{"formula": "Cu2InBS4", "sg": "I-4, No. 82", "xc": "HSE", "theoretical band gap [eV]": 2.5}
{"formula": "PtNi3SiGe", "sg": "P-6m2", "case": "on the lattice of CoNi3SiGe", "xc": "GGA-PBEsol", "theoretical band gap [eV]": 0.0}